intermetallic CaZn2Cu4 [I4/mmm, no. 139]; DFT-PBEsol; volume: 14 Å³ per atom
Cu3AsTe4 [I-42m], -1% uniaxial strain along [100]; DFT-PBEsol; volume: 26 Å³ per atom